Calculated properties

At the r2SCAN+rVV10 level, the reaction N-H* + CCTBA → N-Co2(CO)6(C6H10·H)* (with further changes of bonds; CCTBA = dicobalt hexacarbonyl tert-butylacetylene) on amorphous Si3N4 surface with 4.3 NH2 nm⁻² and 4.3 NH nm⁻² (1.16 nm² of surface per supercell) (remark: its edge-sharing tetrahedra may be unusually reactive; one patch of a glass that a learned potential made; other bonds change too; the slab has a lower form) shows a length of the new H-C bond in the product of 1.09 Å and a length of the new Co-N bond in the product of 2.29 Å. According to r2SCAN+rVV10, the reaction O-H* + Mo(PhEt)2 → O-Mo(PhEt)(PhEt·H)* (Mo(PhEt)2 = bis(ethylbenzene)molybdenum) on amorphous WO3 with 4.1 OH per nm² (a model of tungsten's native oxide) (1.46 nm² cell) (remark: one patch of a glass that a learned potential made; the path runs on past a lower product) has a length of the new H-C bond in the product of 1.09 Å and a length of the new Mo-O bond in the product of 2.18 Å. At the r2SCAN+rVV10 level, the reaction Ru(chd)(CO)2* + H2 → RuH(CO)2(chd·H)* (and then RuC8H10O2 leaves to the gas) on amorphous HfO2 (6.7 OH·nm⁻²) following chemisorption of Ru(chd)(CO)3 as Ru(chd)(CO)2* + CO (1.19 nm² of surface per supercell) (remark: one patch of a glass that a learned potential made) shows a length of the new H-C bond in the product of 1.17 Å and a length of the new Ru-H bond in the product of 1.62 Å. According to r2SCAN+rVV10, the reaction O-H* + Ru(PhEt)(Et-chd) → O-Ru(Et-chd)(PhEt·H)* (Ru(PhEt)(Et-chd) = (1-ethyl-1,4-cyclohexadiene)(ethylbenzene)ruthenium) on TiN(111) with θ(O) = 1 at the next N sites and θ(H) = 1/3 on top of the O (0.93 nm² of surface per supercell) (remark: the path runs on past a lower product) has a length of the new H-C bond in the product of 1.17 Å and a length of the new Ru-O bond in the product of 2.21 Å. According to r2SCAN+rVV10, the reaction O-H* + Ru(tmm)(CO)3 → O-Ru(CO)3(tmm·H)* (Ru(tmm)(CO)3 = tricarbonyl(trimethylenemethane)ruthenium) on Si0.5Ge0.5(100), with OH on each dimer's Si and H on its Ge, on alternate sides of the row (1.22 nm² cell) (remark: one random arrangement of the alloy) has a length of the new H-C bond in the product of 1.09 Å and a length of the new Ru-O bond in the product of 2.06 Å. At the r2SCAN+rVV10 level, the reaction Si-H* + Ru(tmm)(CO)3 → Si-Ru(CO)3(tmm·H)* (Ru(tmm)(CO)3 = tricarbonyl(trimethylenemethane)ruthenium) on 4H-SiC(0001), with one H on each top Si atom (0.98 nm² cell) (remark: on the hexagonally stacked one of this polytype's two terraces) shows a length of the new H-C bond in the product of 1.09 Å and a length of the new Ru-Si bond in the product of 2.70 Å. At the r2SCAN+rVV10 level, the reaction O-H* + Ru(PhEt)(Et-chd) → O-Ru(PhEt)(Et-chd·H)* (Ru(PhEt)(Et-chd) = (1-ethyl-1,4-cyclohexadiene)(ethylbenzene)ruthenium) on α-cristobalite SiO2(101) slab terminated by single silanols at a coverage of 4.9 nm⁻² (1.63 nm² of surface per supercell) shows a length of the new H-C bond in the product of 1.09 Å and a length of the new Ru-O bond in the product of 2.18 Å.